We ran PBEsol ΔSCF on r2SCAN+rVV10 geometries on a C atom (in C7H11HfO2; bonded to 3 C and Hf) of the adsorbed product of the step O-Hf(MeCp)2(OMe)* + H2O → O-Hf(MeCp)(OH)(OMe)* + MeCpH (earlier: Hf(MeCp)2Me(OMe) binds at O-H and loses Me as CH4) on α-cristobalite SiO2(101) with 4.9 single silanols per nm² (coverage 0.61 per nm²) (remark: not checked against measurements; the product may have lower forms) and found that its core-level C 1s binding-energy shift (relative to C bonded to 3 C and Hf in gaseous Hf(MeCp)2Me(OMe)) is 0.63 eV.